Relaxed structures from a DFT study of interstitial H in amorphous In-Ga-Mg oxide (In:Ga:Mg = 1:1:1)

They can include metastable forms and reference structures, such as a clean host or a free molecule. Learned potentials proposed many of the starting structures, and made any amorphous part.

A periodic cell (Ga22HIn22Mg22O88, charge +1), relaxed in HSE06:
155
Lattice="12.4219 0 0 0 12.4219 0 0 0 12.4219" pbc="T T T"
In 1.56 1.235 0.067
Ga 12.037 7.069 0.122
O 8.847 7.41 0.106
Mg 9.712 9.247 0.056
O 9.478 2.549 0.161
Mg 10.56 0.217 0.416
O 3.543 6.962 0.494
O 11.089 10.698 0.496
O 0.988 6.036 0.749
O 7.976 10.018 0.785
Ga 8.265 3.703 0.873
Mg 7.257 8.153 0.915
O 5.349 8.619 1.236
O 1.389 11.678 1.206
O 11.103 8.151 1.308
In 5.075 0.918 1.357
Mg 1.998 7.812 1.506
O 6.025 11.573 1.467
Mg 5.259 3.927 1.617
O 6.893 2.809 1.772
O 5.971 5.715 1.771
Mg 9.796 6.731 1.836
Ga 4.724 7.037 1.93
O 11.947 3.43 1.964
O 1.717 1.765 2.13
O 8.882 4.888 2.162
Mg 0.559 5.095 2.348
Mg 4.812 10.168 2.366
O 10.985 0.106 2.517
In 11.031 10.288 2.536
Ga 7.484 10.933 2.498
O 4.47 2.445 2.628
O 2.519 4.674 2.628
O 2.836 9.537 2.663
O 8.215 7.578 2.766
Ga 2.24 11.31 2.751
O 3.961 12.043 2.981
Ga 2.73 2.932 3.064
O 11.3 5.985 3.082
In 0.075 1.298 3.246
In 10.445 3.94 3.258
O 1.445 7.109 3.337
O 9.136 10.623 3.317
In 7.313 5.795 3.365
O 7.457 0.278 3.497
Ga 7.279 2.274 3.524
O 6.372 9.84 3.515
O 4.145 7.056 3.628
Mg 9.437 0.212 3.688
O 9.141 2.278 3.702
Ga 12.127 7.425 3.849
O 11.792 9.193 4.058
Ga 2.716 5.727 4.224
O 1.271 12.045 4.159
O 6.982 4.023 4.435
Mg 2.818 8.449 4.354
In 7.827 8.768 4.489
In 4.085 0.918 4.593
O 11.7 2.528 4.722
O 2.637 2.362 4.815
O 6.01 1.751 4.976
O 9.77 4.617 5.147
O 4.163 4.652 5.089
O 6.904 6.812 5.19
O 1.427 4.671 5.38
In 7.269 0.081 5.726
O 9.378 0.336 5.689
Ga 5.615 3.532 5.675
O 2.81 6.97 5.676
O 11.898 7.128 5.726
In 9.76 2.458 5.768
O 3.064 9.72 5.883
In 4.951 6.517 5.968
O 9.183 8.92 5.953
Mg 11.117 9.074 6.096
O 6.747 10.594 6.139
In 1.688 11.31 6.083
Ga 10.781 5.741 6.166
Ga 2.83 3.687 6.346
Mg 7.904 4.966 6.268
Mg 4.8 10.618 6.309
O 3.744 12.37 6.346
Mg 0.19 3.114 6.421
O 12.093 10.807 6.507
O 8.12 3.023 6.892
In 1.244 6.293 6.899
O 4.462 2.835 7.013
O 6.041 4.87 7.014
In 10.748 12.158 7.197
O 11.084 1.962 7.349
Mg 8.121 9.811 7.326
O 11.947 4.88 7.354
O 9.349 5.81 7.353
O 1.707 2.531 7.591
O 4.564 7.578 7.713
O 6.803 0.543 7.756
O 2.732 4.997 7.799
Mg 3.527 1.346 7.978
O 10.762 8.281 8.073
In 3.111 9.218 8.128
O 4.959 10.247 8.231
O 9.297 11.129 8.214
O 2.052 11.196 8.165
Ga 7.616 2.106 8.383
Ga 9.225 7.306 8.407
O 1.678 7.713 8.384
O 7.688 8.224 8.442
Ga 5.109 4.051 8.529
Mg 10.617 4.759 8.811
Ga 5.83 11.748 8.83
Mg 3.373 6.417 9.043
O 11.673 0.137 9.152
Ga 10.944 1.845 9.243
In 5.907 7.707 9.267
O 6.392 2.978 9.438
In 1.722 3.775 9.446
Ga 0.782 11.582 9.391
O 4.491 0.389 9.531
O 9.086 1.836 9.503
O 3.689 3.037 9.492
O 5.163 5.616 9.593
Ga 11.226 8.994 9.649
O 9.721 6.162 9.85
O 11.585 3.429 9.914
O 7.125 11.043 9.957
Ga 9.017 11.177 10.013
O 0.297 9.912 10.058
O 3.54 8.232 10.215
O 2.02 5.723 10.35
H 11.163 6.759 10.326
Mg 1.52 7.755 10.415
O 11.836 7.412 10.647
O 9.779 9.574 10.557
In 4.926 2.18 10.885
Mg 3.615 11.816 10.993
O 1.666 11.976 10.962
Mg 8.317 1.564 11.32
O 6.091 7.54 11.337
Mg 5.894 5.468 11.441
O 9.055 12.21 11.535
Ga 9.15 5.921 11.575
O 1.454 3.304 11.659
O 4.721 10.387 11.66
O 7.732 4.758 11.847
Ga 4.538 8.524 11.825
O 6.426 1.089 11.905
In 6.718 11.229 11.966
O 11.955 1.322 12.114
O 3.67 1.001 12.24
In 11.568 3.375 12.23
O 4.59 4.089 12.209
In 2.625 5.04 12.214
In 0.601 10.459 12.174
O 1.143 8.495 12.309
O 10.807 5.451 12.37

A periodic cell (Ga22HIn22Mg22O88, charge +1), relaxed in r2SCAN:
155
Lattice="12.4219 0 0 0 12.4219 0 0 0 12.4219" pbc="T T T"
In 1.629 1.149 0.072
O 9.5 2.559 0.117
Mg 9.767 9.21 0.12
O 8.705 7.475 0.308
Mg 10.592 0.095 0.419
O 3.538 6.764 0.51
O 0.953 6.073 0.635
O 11.18 10.608 0.592
Ga 8.302 3.783 0.775
O 8.065 10.112 0.813
O 11.222 7.994 1.01
O 5.25 8.575 1.075
O 1.401 11.652 1.239
In 5.193 0.956 1.331
Mg 7.286 8.376 1.408
Mg 1.941 7.725 1.451
O 6.002 11.535 1.463
Mg 5.335 3.944 1.588
O 6.943 2.791 1.692
O 6.028 5.726 1.847
Mg 9.815 6.714 1.797
Ga 4.724 6.984 1.904
O 11.992 3.415 1.969
O 1.795 1.72 2.112
O 8.926 4.875 2.142
Mg 0.578 5.128 2.292
Mg 4.813 10.132 2.337
O 11.009 0.178 2.517
Ga 7.554 11.005 2.482
O 4.534 2.455 2.624
O 2.521 4.67 2.563
O 2.843 9.507 2.66
In 11.152 10.45 2.677
Ga 2.267 11.285 2.776
O 8.429 7.566 2.941
Ga 2.783 2.936 3.007
O 11.302 5.974 3.004
O 3.998 11.971 3.047
In 0.132 1.365 3.244
O 6.527 9.595 3.205
In 10.48 3.953 3.299
O 1.413 7.04 3.289
O 7.46 0.292 3.443
In 7.399 5.805 3.405
O 9.191 10.693 3.355
Ga 7.286 2.315 3.471
O 4.127 7.058 3.609
Mg 9.458 0.279 3.698
O 9.133 2.301 3.705
Ga 12.104 7.365 3.877
O 11.864 9.158 4.051
O 1.222 12.012 4.141
Ga 2.687 5.706 4.195
Mg 2.784 8.43 4.325
O 6.973 4.019 4.405
In 4.073 0.911 4.595
In 7.86 8.791 4.581
O 2.593 2.337 4.749
O 11.675 2.541 4.71
O 6.006 1.742 4.936
O 4.103 4.612 5.039
O 9.819 4.616 5.229
O 6.875 6.85 5.188
O 1.345 4.647 5.348
Ga 5.587 3.513 5.63
O 2.757 6.958 5.648
In 7.264 0.131 5.698
O 9.376 0.35 5.702
O 11.858 7.11 5.732
In 9.717 2.494 5.786
O 3.057 9.722 5.85
In 4.927 6.498 5.94
O 9.244 9.077 5.983
O 6.723 10.585 5.957
In 1.671 11.343 6.087
Mg 11.154 9.057 6.173
Ga 2.766 3.63 6.29
Mg 7.843 4.96 6.309
Mg 4.793 10.618 6.3
Mg 0.122 3.18 6.414
Ga 10.69 5.796 6.363
O 3.717 12.348 6.364
O 12.093 10.819 6.516
O 7.998 2.964 6.839
In 1.208 6.268 6.887
O 4.414 2.761 6.952
O 5.973 4.828 6.956
O 9.129 6.039 7.245
In 10.77 12.206 7.226
O 11.076 2.033 7.32
Mg 8.133 9.957 7.285
O 1.644 2.475 7.494
O 11.921 5.048 7.57
O 2.682 4.928 7.743
O 4.534 7.561 7.673
O 6.86 0.45 7.763
Mg 3.465 1.292 7.983
In 3.052 9.168 7.998
O 10.768 8.183 8.1
O 5.022 10.158 8.234
O 2.026 11.123 8.189
O 9.344 11.149 8.253
Ga 7.629 2.074 8.384
Ga 5.018 3.922 8.446
Ga 9.085 7.402 8.425
O 1.685 7.677 8.394
O 7.625 8.444 8.382
Ga 5.877 11.702 8.86
Mg 3.413 6.334 8.969
O 11.735 0.253 9.122
Ga 10.952 2.002 9.185
In 5.787 8.177 9.25
O 6.329 2.884 9.387
In 1.676 3.701 9.402
Ga 0.724 11.537 9.41
O 4.514 0.31 9.493
O 9.112 1.847 9.49
O 3.565 2.811 9.45
O 4.962 5.368 9.523
Mg 11.212 5.46 9.451
Ga 11.259 8.74 9.741
O 11.735 3.5 9.954
O 9.418 6.339 9.96
O 7.156 10.922 9.963
Ga 9.08 11.059 10.043
O 0.227 9.869 10.132
O 3.729 8.11 10.161
O 2.038 5.635 10.322
Mg 1.603 7.664 10.396
O 12.043 7.168 10.498
O 9.796 9.432 10.601
In 4.921 2.117 10.856
Mg 3.611 11.792 10.946
O 1.68 11.94 10.943
O 6.453 7.206 10.969
Mg 5.761 5.301 11.233
Mg 8.376 1.505 11.308
Ga 8.146 6.557 11.29
O 9.134 12.15 11.514
H 10.06 5.237 11.618
O 4.707 10.356 11.566
O 1.457 3.216 11.738
O 7.612 4.806 11.828
O 6.478 1.012 11.856
Ga 4.018 8.652 11.945
In 6.702 11.169 11.96
O 12.006 1.149 12.125
O 3.732 0.919 12.243
O 4.595 3.956 12.198
In 2.634 4.928 12.199
O 10.81 5.198 12.231
O 2 8.768 12.174
In 0.692 10.401 12.191
In 11.638 3.16 12.256
Ga 11.887 6.773 12.288

A periodic cell (Ga22HIn22Mg22O88, charge +1), relaxed in HSE06:
155
Lattice="12.4219 0 0 0 12.4219 0 0 0 12.4219" pbc="T T T"
In 1.642 1.143 0.087
O 9.514 2.611 0.097
Mg 9.755 9.211 0.114
O 8.696 7.472 0.311
Mg 10.631 0.043 0.42
O 3.516 6.724 0.527
O 0.926 6.072 0.611
O 11.215 10.566 0.614
Ga 8.307 3.796 0.793
O 8.042 10.119 0.799
O 11.175 7.953 1.003
O 5.231 8.553 1.073
O 1.442 11.647 1.233
In 5.134 0.931 1.348
Mg 1.935 7.675 1.438
Mg 7.272 8.383 1.397
Mg 5.357 3.935 1.534
O 5.999 11.546 1.472
O 6.97 2.822 1.71
O 11.949 3.454 1.939
O 6.013 5.713 1.855
Mg 9.787 6.768 1.864
Ga 4.704 6.962 1.904
O 1.768 1.733 2.121
O 8.95 4.902 2.142
Mg 0.549 5.132 2.265
Mg 4.818 10.127 2.334
O 11.027 0.154 2.525
Ga 7.546 11.014 2.481
O 4.521 2.489 2.564
O 2.462 4.67 2.604
O 2.879 9.535 2.697
In 11.125 10.433 2.688
Ga 2.289 11.294 2.781
Ga 2.78 2.941 3.001
O 11.292 5.984 3.026
O 8.376 7.574 2.954
O 4.004 12.028 3.034
O 6.519 9.616 3.206
In 0.145 1.316 3.262
In 10.488 3.959 3.315
O 1.402 7.06 3.29
O 9.184 10.725 3.318
In 7.368 5.805 3.404
O 7.462 0.312 3.453
Ga 7.298 2.321 3.475
O 4.093 7.042 3.598
Mg 9.459 0.286 3.688
O 9.145 2.311 3.71
Ga 12.11 7.353 3.911
O 11.819 9.139 4.046
Ga 2.661 5.711 4.204
O 1.262 12.012 4.156
Mg 2.797 8.425 4.329
O 7.004 4.028 4.429
In 4.061 0.909 4.623
In 7.795 8.775 4.6
O 2.623 2.353 4.745
O 11.698 2.503 4.689
O 5.989 1.759 4.923
O 4.095 4.626 5.052
O 6.789 6.891 5.138
O 9.903 4.564 5.279
O 1.327 4.64 5.396
Ga 5.574 3.526 5.617
In 7.261 0.147 5.692
O 9.368 0.342 5.694
O 2.735 6.952 5.657
In 9.742 2.466 5.785
O 11.861 7.106 5.756
O 9.207 9.139 5.944
O 3.064 9.716 5.863
In 4.905 6.487 5.955
O 6.692 10.622 5.959
In 1.665 11.312 6.095
Mg 11.118 9.063 6.153
Ga 2.767 3.64 6.301
Mg 7.866 4.898 6.324
Mg 4.779 10.633 6.326
Mg 0.144 3.133 6.383
Ga 10.704 5.79 6.418
O 3.698 12.35 6.375
O 12.081 10.821 6.47
O 8.044 2.945 6.859
O 5.988 4.821 6.943
In 1.198 6.263 6.925
O 4.42 2.772 6.954
O 9.082 6.138 7.128
In 10.762 12.174 7.211
O 11.102 1.987 7.295
Mg 8.12 9.995 7.273
O 1.662 2.47 7.483
O 11.9 5.113 7.673
O 4.531 7.555 7.678
O 6.856 0.459 7.757
O 2.679 4.926 7.756
Mg 3.473 1.311 7.983
In 3.06 9.155 8.001
O 10.735 8.281 8.08
O 2.007 11.076 8.182
O 5.016 10.161 8.25
O 9.316 11.185 8.258
Ga 7.649 2.063 8.397
Ga 5.029 3.915 8.442
Ga 9.077 7.444 8.37
O 1.709 7.672 8.413
O 7.61 8.485 8.365
Ga 5.879 11.709 8.857
Mg 3.413 6.325 8.982
O 11.742 0.215 9.096
Ga 10.982 1.961 9.159
In 5.793 8.153 9.233
O 6.338 2.879 9.385
In 1.67 3.688 9.383
Ga 0.732 11.519 9.416
O 4.516 0.316 9.489
O 9.138 1.851 9.495
O 3.566 2.813 9.456
O 4.976 5.368 9.502
Mg 11.201 5.417 9.624
Ga 11.252 8.753 9.736
O 11.845 3.402 9.912
O 9.396 6.395 9.888
O 7.155 10.975 9.987
Ga 9.076 11.071 10.05
O 3.751 8.107 10.179
O 0.215 9.88 10.158
O 2.033 5.614 10.322
Mg 1.607 7.648 10.408
O 12.05 7.213 10.504
O 9.796 9.452 10.605
In 4.932 2.117 10.852
O 6.474 7.195 10.936
Mg 3.614 11.804 10.939
O 1.689 11.937 10.941
Mg 5.809 5.289 11.192
Mg 8.405 1.507 11.325
Ga 8.176 6.588 11.257
O 9.17 12.161 11.523
O 4.695 10.38 11.599
O 1.474 3.208 11.788
O 7.672 4.83 11.823
H 9.962 5.079 11.796
O 6.479 1.025 11.873
O 10.922 5.135 11.864
Ga 4.014 8.672 11.948
In 6.684 11.192 11.969
O 3.731 0.929 12.231
O 12.027 1.121 12.15
O 4.621 3.966 12.156
In 2.643 4.918 12.179
O 2.015 8.765 12.193
In 0.722 10.403 12.193
In 11.671 3.121 12.256
Ga 11.855 6.767 12.275

A periodic cell (Ga22HIn22Mg22O88, charge +1), relaxed in r2SCAN:
155
Lattice="12.4219 0 0 0 12.4219 0 0 0 12.4219" pbc="T T T"
In 1.612 1.17 0.085
O 8.846 7.318 0.052
Mg 9.713 9.188 0.129
O 9.53 2.461 0.22
Mg 10.549 0.254 0.457
O 3.527 6.929 0.512
O 11.019 10.684 0.508
O 0.956 6.028 0.67
Mg 7.21 8.07 0.823
O 7.952 9.945 0.75
Ga 8.322 3.652 0.9
O 11.136 8.057 1.117
O 5.325 8.607 1.266
O 1.29 11.649 1.268
In 5.134 0.927 1.372
Mg 1.928 7.803 1.462
O 6.033 11.545 1.457
Mg 5.293 3.929 1.609
O 5.977 5.736 1.744
O 6.906 2.785 1.768
Mg 9.8 6.736 1.812
O 11.989 3.451 1.97
Ga 4.693 7.026 1.966
O 1.775 1.722 2.134
O 8.928 4.877 2.153
Mg 0.561 5.149 2.318
Mg 4.804 10.162 2.388
O 10.99 0.138 2.531
Ga 7.489 10.905 2.48
O 4.489 2.461 2.636
O 2.508 4.68 2.61
In 11.094 10.379 2.571
O 8.245 7.602 2.728
O 2.82 9.513 2.665
Ga 2.235 11.286 2.762
O 11.275 5.996 3.037
O 3.961 12.022 2.977
Ga 2.742 2.94 3.051
In 0.126 1.29 3.26
In 10.498 3.943 3.311
In 7.33 5.818 3.333
O 1.406 7.063 3.308
O 9.146 10.644 3.276
O 7.442 0.283 3.498
Ga 7.274 2.276 3.531
O 6.364 9.865 3.544
Mg 9.427 0.23 3.692
O 9.136 2.293 3.697
O 4.109 7.044 3.661
Ga 12.097 7.389 3.886
O 11.798 9.177 4.035
Ga 2.655 5.713 4.236
O 1.277 12.026 4.177
O 6.982 4.048 4.424
Mg 2.769 8.446 4.356
In 7.828 8.767 4.49
In 4.059 0.905 4.594
O 11.715 2.493 4.708
O 2.607 2.357 4.803
O 5.988 1.764 4.966
O 4.108 4.634 5.071
O 6.826 6.874 5.105
O 9.917 4.551 5.253
O 1.35 4.651 5.419
In 7.26 0.109 5.732
O 9.388 0.334 5.7
Ga 5.586 3.533 5.66
O 2.74 6.969 5.678
O 11.875 7.134 5.741
In 9.745 2.462 5.776
In 4.91 6.528 5.923
O 9.169 9.086 5.936
O 3.056 9.711 5.894
Mg 11.095 9.081 6.107
In 1.687 11.322 6.118
Mg 7.858 4.927 6.214
O 6.725 10.634 6.205
Ga 2.808 3.67 6.347
Mg 4.793 10.6 6.322
Mg 0.172 3.152 6.399
Ga 10.731 5.787 6.363
O 3.735 12.36 6.374
O 12.092 10.81 6.502
O 8.044 3.001 6.846
O 9.065 6.208 6.935
In 1.21 6.307 6.942
O 4.457 2.819 7.008
O 6.005 4.885 6.979
In 10.803 12.22 7.202
O 11.107 2.047 7.314
Mg 8.136 9.88 7.36
O 1.694 2.501 7.558
O 11.925 5.114 7.634
O 4.553 7.576 7.686
O 6.837 0.556 7.781
O 2.741 4.979 7.789
Mg 3.522 1.34 7.988
O 10.672 8.251 8.049
In 3.093 9.211 8.124
O 9.382 11.142 8.238
O 2.008 11.163 8.222
O 4.968 10.213 8.273
Ga 7.635 2.144 8.394
Ga 9.104 7.263 8.356
O 1.661 7.738 8.433
Ga 5.102 4.049 8.511
O 7.736 8.416 8.7
Ga 5.848 11.747 8.812
Mg 3.399 6.369 9.026
O 11.701 0.293 9.13
Ga 10.97 2.034 9.178
In 5.844 7.804 9.296
O 6.391 2.991 9.443
Ga 0.714 11.621 9.42
O 4.502 0.366 9.524
O 9.125 1.835 9.499
O 3.685 2.995 9.484
In 1.709 3.697 9.451
Mg 11.355 5.415 9.616
O 5.175 5.613 9.581
Ga 11.284 8.757 9.636
O 9.462 6.032 9.682
O 11.836 3.462 9.95
O 7.178 11.073 9.934
Ga 9.054 11.343 9.98
H 8.847 8.977 10.131
O 12.389 10.072 10.117
O 3.623 8.154 10.205
O 2.033 5.656 10.343
O 11.97 7.237 10.47
Mg 1.587 7.662 10.453
O 9.623 9.445 10.523
In 4.939 2.153 10.887
Mg 3.625 11.758 10.964
O 1.677 11.921 10.975
Mg 8.341 1.588 11.322
Mg 5.919 5.422 11.409
O 6.117 7.51 11.386
Ga 9.085 5.847 11.453
O 9.093 12.213 11.549
O 4.747 10.332 11.619
O 1.526 3.241 11.739
O 6.469 1.066 11.895
O 7.726 4.649 11.859
Ga 4.528 8.476 11.869
In 6.716 11.198 11.949
O 10.84 5.315 12.02
O 12.003 1.25 12.135
O 3.717 0.923 12.247
O 4.625 4.05 12.199
In 2.65 4.99 12.235
O 1.258 8.542 12.22
In 0.549 10.443 12.182
In 11.654 3.295 12.261
Ga 11.987 6.951 12.337

A periodic cell (Ga22HIn22Mg22O88, charge +1), relaxed in HSE06:
155
Lattice="12.4219 0 0 0 12.4219 0 0 0 12.4219" pbc="T T T"
In 1.61 1.177 0.097
O 8.837 7.313 0.063
Mg 9.719 9.185 0.134
O 9.519 2.482 0.197
Mg 10.581 0.213 0.453
O 3.536 6.882 0.516
O 11.051 10.654 0.548
O 0.954 6.057 0.632
O 7.944 9.953 0.744
Mg 7.202 8.078 0.821
Ga 8.324 3.667 0.894
O 11.152 8.012 1.05
O 5.308 8.592 1.265
O 1.302 11.665 1.287
In 5.1 0.912 1.379
Mg 1.922 7.784 1.423
O 6.031 11.553 1.471
Mg 5.316 3.918 1.578
O 6.925 2.796 1.775
O 5.968 5.723 1.773
Mg 9.789 6.754 1.833
O 11.956 3.52 1.915
Ga 4.685 7.01 1.97
O 1.734 1.756 2.138
O 8.932 4.884 2.156
Mg 0.551 5.175 2.285
Mg 4.815 10.151 2.397
O 11.003 0.144 2.547
Ga 7.489 10.912 2.486
O 4.476 2.478 2.59
O 2.471 4.688 2.63
In 11.085 10.41 2.602
O 8.237 7.596 2.743
O 2.849 9.534 2.698
Ga 2.256 11.288 2.77
Ga 2.742 2.95 3.042
O 11.273 6.015 3.038
O 3.968 12.052 2.992
In 0.155 1.238 3.303
In 10.511 3.947 3.302
In 7.329 5.806 3.336
O 1.403 7.082 3.294
O 9.145 10.68 3.263
O 7.446 0.301 3.515
Ga 7.282 2.283 3.533
O 6.379 9.86 3.539
Mg 9.425 0.252 3.693
O 9.145 2.307 3.705
O 4.099 7.038 3.662
Ga 12.107 7.391 3.895
O 11.759 9.168 4.024
Ga 2.642 5.721 4.238
O 1.301 12.012 4.197
O 6.995 4.046 4.438
Mg 2.785 8.446 4.358
In 7.802 8.742 4.496
In 4.045 0.907 4.622
O 11.734 2.482 4.688
O 2.622 2.372 4.793
O 5.969 1.771 4.958
O 4.106 4.646 5.078
O 6.8 6.874 5.087
O 9.967 4.536 5.255
O 1.352 4.654 5.443
Ga 5.577 3.54 5.65
In 7.261 0.124 5.733
O 9.384 0.344 5.705
O 2.729 6.97 5.678
O 11.879 7.143 5.745
In 9.762 2.463 5.771
In 4.905 6.522 5.924
O 9.135 9.086 5.937
O 3.059 9.711 5.905
Mg 11.066 9.084 6.1
In 1.673 11.289 6.139
Mg 7.866 4.903 6.232
O 6.701 10.666 6.202
Mg 4.775 10.628 6.341
Mg 0.19 3.133 6.379
Ga 2.81 3.685 6.355
Ga 10.746 5.788 6.363
O 3.696 12.37 6.389
O 12.066 10.818 6.466
O 8.078 2.995 6.856
O 9.072 6.203 6.921
O 4.454 2.829 7.004
O 6.01 4.875 6.973
In 1.216 6.311 6.96
In 10.787 12.207 7.204
O 11.118 2.04 7.295
Mg 8.105 9.893 7.355
O 1.701 2.518 7.564
O 11.927 5.151 7.653
O 4.577 7.575 7.677
O 6.835 0.562 7.781
O 2.746 4.985 7.794
Mg 3.527 1.363 7.993
O 10.668 8.271 8.056
In 3.114 9.195 8.128
O 1.966 11.097 8.23
O 9.364 11.144 8.242
Ga 9.1 7.283 8.325
O 4.952 10.243 8.272
Ga 7.648 2.139 8.398
O 1.687 7.731 8.45
Ga 5.113 4.04 8.509
O 7.715 8.409 8.683
Ga 5.845 11.76 8.818
Mg 3.408 6.366 9.024
O 11.718 0.295 9.094
Ga 10.977 2.029 9.157
In 5.849 7.761 9.303
O 6.391 2.977 9.437
In 1.721 3.699 9.449
Ga 0.703 11.604 9.439
O 4.492 0.371 9.53
O 9.135 1.837 9.501
O 3.695 2.996 9.485
Mg 11.333 5.402 9.612
O 5.191 5.606 9.571
O 9.456 6.076 9.676
Ga 11.287 8.748 9.65
O 11.845 3.45 9.935
O 7.168 11.101 9.956
Ga 9.046 11.318 9.988
H 8.837 8.953 10.141
O 3.674 8.134 10.185
O 12.328 10.099 10.164
O 2.058 5.641 10.344
O 12.001 7.239 10.477
Mg 1.62 7.649 10.48
O 9.608 9.425 10.525
In 4.946 2.143 10.883
Mg 3.616 11.758 10.968
O 1.672 11.927 10.98
Mg 8.354 1.557 11.328
Mg 5.899 5.425 11.411
Ga 9.046 5.862 11.433
O 6.112 7.503 11.393
O 9.136 12.202 11.544
O 4.737 10.334 11.631
O 1.525 3.238 11.735
O 6.463 1.056 11.899
O 7.705 4.668 11.864
O 10.81 5.274 11.941
Ga 4.514 8.474 11.869
In 6.686 11.19 11.96
O 12.009 1.239 12.143
O 3.71 0.928 12.246
In 11.633 3.265 12.246
O 4.623 4.043 12.185
In 2.653 4.974 12.224
O 1.476 8.649 12.187
In 0.582 10.439 12.203
Ga 11.905 6.833 12.305

A periodic cell (Ga22HIn22Mg22O88, charge -1), relaxed in r2SCAN:
155
Lattice="12.4219 0 0 0 12.4219 0 0 0 12.4219" pbc="T T T"
In 1.656 1.137 0.064
O 8.849 7.274 0.063
Mg 9.74 9.175 0.08
O 9.563 2.389 0.219
Mg 10.537 0.261 0.422
O 3.534 6.936 0.515
O 11.062 10.707 0.497
O 0.968 5.998 0.693
O 7.972 9.921 0.738
Mg 7.218 8.066 0.755
Ga 8.364 3.602 0.87
O 11.127 8.059 1.133
O 1.344 11.606 1.244
In 5.14 0.886 1.34
O 5.363 8.584 1.305
Mg 1.951 7.777 1.503
O 6.101 11.537 1.464
Mg 5.335 3.885 1.554
O 5.995 5.695 1.695
O 6.951 2.76 1.756
Mg 9.811 6.734 1.798
Ga 4.722 6.984 1.948
O 12.029 3.435 2.003
O 1.823 1.699 2.114
O 8.979 4.844 2.112
Mg 0.598 5.152 2.36
Mg 4.869 10.151 2.424
O 11.023 0.183 2.517
In 11.154 10.413 2.549
Ga 7.555 10.889 2.474
O 4.535 2.434 2.601
O 2.534 4.657 2.62
O 8.219 7.569 2.689
O 2.872 9.506 2.704
Ga 2.265 11.275 2.76
Ga 2.796 2.916 3.038
O 11.287 6.003 3.037
O 3.996 12.01 2.961
In 0.147 1.342 3.235
O 9.218 10.726 3.203
In 10.526 3.955 3.329
In 7.368 5.725 3.262
O 1.411 7.049 3.322
Ga 7.279 2.262 3.539
O 7.453 0.299 3.569
O 4.102 6.988 3.615
O 6.44 9.943 3.635
Mg 9.457 0.26 3.703
O 9.153 2.317 3.709
Ga 12.11 7.401 3.894
O 11.805 9.191 4.026
O 1.281 12.039 4.145
Ga 2.724 5.694 4.25
O 6.974 4.004 4.39
Mg 2.838 8.431 4.394
In 7.774 8.607 4.485
In 4.109 0.867 4.606
O 11.722 2.506 4.72
O 2.656 2.327 4.784
O 5.982 1.787 5.007
O 4.109 4.636 5.099
O 6.995 6.684 5.086
O 9.935 4.601 5.25
O 1.362 4.635 5.41
H 5.251 8.589 5.533
O 9.4 0.384 5.717
Ga 5.588 3.591 5.669
O 2.764 6.951 5.686
O 11.871 7.159 5.747
In 7.274 0.198 5.808
In 9.74 2.519 5.798
O 9.133 9.221 5.822
O 2.889 9.699 5.946
In 4.987 6.738 5.987
Mg 11.065 9.109 6.109
In 1.656 11.376 6.106
Mg 7.838 5.062 6.211
Ga 2.819 3.655 6.346
Mg 4.783 10.36 6.305
O 3.79 12.276 6.349
Mg 0.175 3.171 6.404
Ga 10.728 5.824 6.401
O 12.065 10.85 6.498
O 6.625 10.886 6.664
O 8.086 3.146 6.876
In 1.226 6.289 6.928
O 4.474 2.827 7.029
O 5.979 4.947 6.98
O 9.094 6.261 6.997
In 10.782 12.248 7.24
O 11.111 2.065 7.329
Mg 8.193 9.89 7.351
O 1.698 2.464 7.501
O 11.935 5.106 7.63
O 6.963 0.719 7.845
O 2.699 4.941 7.828
O 4.425 7.528 7.854
Mg 3.551 1.282 7.978
O 10.631 8.306 8.048
In 2.947 9.196 8.116
O 2.028 11.267 8.201
O 9.379 11.161 8.253
Ga 7.696 2.302 8.439
Ga 9.067 7.318 8.449
O 1.56 7.714 8.434
O 7.597 8.362 8.432
O 4.867 10.11 8.392
Ga 5.058 4.057 8.504
Ga 5.979 11.69 8.605
Mg 3.386 6.36 9.096
O 11.719 0.307 9.158
Ga 11.004 2.062 9.195
In 5.743 8.251 9.298
O 4.629 0.294 9.432
In 1.715 3.68 9.433
Ga 0.73 11.628 9.418
O 3.621 2.847 9.473
O 6.385 3.061 9.471
O 9.178 2.025 9.552
Mg 11.393 5.44 9.627
O 5.029 5.491 9.644
O 9.477 6.02 9.691
Ga 11.249 8.797 9.666
O 11.911 3.477 9.945
O 7.148 10.913 9.88
O 0.186 9.961 10.041
Ga 9.058 11.055 10.029
O 3.487 8.216 10.293
O 1.968 5.651 10.361
Mg 1.517 7.706 10.447
O 11.945 7.242 10.489
O 9.789 9.446 10.577
In 4.971 2.107 10.832
Mg 3.691 11.706 10.85
O 1.723 11.914 10.961
Mg 8.37 1.541 11.29
Mg 5.937 5.404 11.331
O 6.072 7.554 11.318
Ga 9.117 5.823 11.457
O 9.043 12.156 11.503
O 4.769 10.317 11.662
O 1.544 3.222 11.782
O 6.493 1.05 11.879
O 7.75 4.62 11.851
Ga 4.489 8.464 11.902
In 6.755 11.198 11.916
O 10.868 5.286 12.034
O 12.034 1.24 12.134
In 0.57 10.428 12.146
O 3.756 0.87 12.192
O 4.626 4.022 12.181
In 2.666 4.983 12.217
In 11.722 3.295 12.276
O 1.194 8.495 12.288
Ga 12.028 6.981 12.359
